At the PBEsol level, the (100) surface of Ti2PdNi2 [P4/mbm] (13.5 Å film) shows a density of states N(E) averaged over approximately EF ± 0.2 eV of 0.767 states/eV per atom.

At the MACE-MPA-0 (machine-learned potential) level, Al1 Hf3 Ru4 [Pmmm, no. 47] shows a ΔHf of -0.80 eV atom⁻¹.

At the HSE12 level, a neutral missing Si atom (VSi) in Pd1 Pt1 Si1 [Pnma, no. 62] (24-atom host supercell) shows a density of states N(E) averaged over approximately EF ± 0.4 eV of 0.224 states/eV per atom.

At the revTPSS level, Mg1 Ni1 Si3 [I4mm, no. 107] shows a density of states N(E) averaged over approximately EF ± 0.4 eV of 0.349 states/eV per atom.

At the HSE12 level, Sr2Rh4ZnSn3 [C222] shows a density of states N(E) averaged over approximately EF ± 0.4 eV of 0.326 states/eV per atom.

According to HSE06, a sheet of CrMn3Te8 [R-3m] (1 layer) has a computed VBM–CBM gap of 0.00 eV.

At the PBEsol level, Co1 Ga1 Mn1 [I4mm, no. 107] shows an elastic constant C12 of 99.63 GPa, an elastic constant C13 of 126.0 GPa, an elastic constant C33 of 201.6 GPa, an elastic constant C44 of 103.9 GPa, a largest local magnetic moment (spin contribution) of 2.926 μ_B and an isotropic Poisson ratio (VRH) of 0.330.

At the PBEsol level, a neutral missing Hf atom (VHf) (site 1 of 2) in Hf2 N4 Nb1 Zr1 [Pmm2, no. 25] (32-atom host supercell) shows a density of states N(E) averaged over approximately EF ± 0.4 eV of 0.306 states/eV per atom.

At the r2SCAN level, an As3 Fe2 Ti4(010) slab [Amm2, no. 38] (22.1 Å thick film) (remark: doubtful) shows an E_vac − EF of 3.82 eV.

At the r2SCAN level, As1 Fe2 N1 Sr1 [Cmcm, no. 63] shows a density of states N(E) averaged over approximately EF ± 0.2 eV of 0.652 states/eV per atom, a G_Hill of 82.12 GPa, an E_Hill of 206.0 GPa, an isotropic Poisson ratio (VRH) of 0.254, a polycrystalline P-wave velocity of 6.061 km s⁻¹ and a polycrystalline shear wave velocity of 3.480 km s⁻¹.

At the PET-OMat-S (machine-learned potential) level, a neutral missing Zn atom (VZn) (site 1 of 3) in ordered CaZn2Ge0.5Si1.5 [P-4m2, no. 115] (30-atom host supercell, chemical potentials taken from the elemental phases) shows an energy of formation of 0.98 eV.

At the optB86b-vdW level, an In1 Ir2 Ti1(110) slab [P4/mmm, no. 123] (10.5 Å thick film) shows an E_vac − EF of 4.68 eV.

At the HSE06 level, a S4 Ta3(0001) slab [P63/m, no. 176] (8.3 Å thick film) shows a computed VBM–CBM gap of 0.00 eV.

At the LDA level, Al5 Ir4 Pt1 [P4/mmm, no. 123] shows a density of states N(E) averaged over approximately EF ± 0.2 eV of 0.201 states/eV per atom.

According to AM05, the (110) surface of Ni2MnIn [Fm-3m] (8.4 Å film) has a magnetic moment per atom of 1.08 μ_B/atom.

According to PBEsol+DMFT, Ge substituting for Sn in MnCo2Sn [P4/mmm] (12.5% Ge) has a maximum dynamically screened moment of a d shell in the paramagnetic state of 3.527 μ_B and a highest instantaneous on-site magnetic moment of the d electrons of 3.680 μ_B.

According to HISS, a Si(100) slab [P21/m, no. 11] (14.2 Å film with H-terminated surfaces) has a computed Eg (direct) of 1.825 eV. As measured, bulk Si (phase not stated) has a smallest direct gap of 3.4 eV (4 K).

According to HSE06, Au3 In3 Pd1 Sn3 [P3m1, no. 156] has a density of states N(E) averaged over approximately EF ± 0.2 eV of 0.299 states/eV per atom.

At the HSE06 level, a neutral N interstitial defect (N(i)) in Au3 Cu1 Ga4 Sr2 [C222, no. 21] (30-atom host supercell, chemical potentials taken from the elemental phases) (remark: doubtful: it includes the strain energy of another functional's geometry) shows an energy of formation of 0.89 eV.

At the r2SCAN+SOC level, a neutral missing Sb atom (VSb) (next to 4 In) in Al2 In5 P4 Sb3 [Cm, no. 8] (42-atom host supercell, chemical potentials taken from the elemental phases) shows an energy of formation of 1.70 eV.

At the HISS level, Te-site Sb (SbTe) (6-fold site) in La2 Mo1 O12 Te3 [Pnma, no. 62] (1-in-12 replacement) (remark: doubtful) shows a computed widest gap in the density of states around EF of 2.187 eV.

According to PBEsol, an In1 Li1 Se2(10-10) slab [R-3m, no. 166] (11.2 Å thick film) has a surface formation energy of 0.82 J m-2.

At the LDA level, Cl3 In1 [C2/m, no. 12] shows a computed VBM–CBM gap of 3.33 eV.

According to HSE06, the (10-10) surface of Mg3La3Pt2Pd [P-62m] (6.6 Å film) has a computed VBM–CBM gap of 0.00 eV.

At the r2SCAN+rVV10 level, ordered La3MnIn0.5Ga0.5S7 [P3, no. 143] (remark: not the ground state) shows a mean atomic volume of 23.2 Å³/atom.

According to PET-MAD-S 1.6 (machine-learned potential), a neutral missing Pd atom (VPd) (site 3 of 3) in ordered SrPd2P1.5Sb0.5 [P-4m2, no. 115] (30-atom host supercell, chemical potentials taken from the elemental phases) has an energy of formation of 0.75 eV.

At the MACE-MPA-0 (machine-learned potential) level, a neutral Sc vacancy (6-fold site) in Sc3AlO6 [C2/m] (40-atom cell, from the pure elements) shows an energy of formation of 10.93 eV.

According to HSE06, Zr-site Nb (NbZr) (next to 4 Hf, 4 Zn and 4 Zr) in Hf1 Zn3 Zr4 [P4/mmm, no. 123] (1-in-16 replacement) (remark: doubtful: it includes the strain energy of another functional's geometry) has an energy of substitution of 0.63 eV.

According to PBEsol, the (11-20) surface of InGaP2 [R-3m] (8.0 Å film) has an ionization potential (IP) of 4.99 eV.

According to r2SCAN, the (100) surface of Pb3O4 [Pbam] (17.0 Å film) has a surface formation energy of 0.32 J m-2.

At the MACE-MPA-0 (machine-learned potential) level, the (110) surface of IrCo2Al [P4/mmm] (3.7 Å film) shows a surface formation energy of 2.17 J m-2.

According to vdW-DF-cx, Bi2 Ca1 Nb1 O8 [Cmmm, no. 65] has a density of states N(E) averaged over approximately EF ± 0.4 eV of 0.163 states/eV per atom.